DFT results

| Crystal | Space group | Case | Functional | Remark | Result |
|---|---|---|---|---|---|
| ZrMoN | P4/nmm | (100) surface, 8.0 Å film | PBEsol | - | workfunction 3.43 eV |
| InGa3Al4Sb7As | P1 | - | PET-OMAD-S (machine-learned potential) | - | Hill shear modulus 26.99 GPa; polycrystalline Young's modulus (Hill) 68.44 GPa; frequency of the highest optical mode at Γ in the computed cell 328.8 cm^-1; ΔE_mix vs. C2 InGa₃Al₄As₈ and C2 InGa₃Al₄Sb₈ 5.942 meV per atom; VRH Poisson's ratio 0.268; empirically estimated Vickers hardness 4.075 GPa |
| CaScB₄(11-20) | P6/mmm | 9.5 Å thick | LDA | doubtful: it includes the strain energy of another functional's geometry | surface energy per unit area 2.32 J/m2 |
| WTi2IrO8 | Cmm2 | neutral O vacancy (site 3 of 4), 24-atom cell | optB88-vdW | - | density of states within about 0.4 eV of the Fermi energy 0.152 states/eV per atom |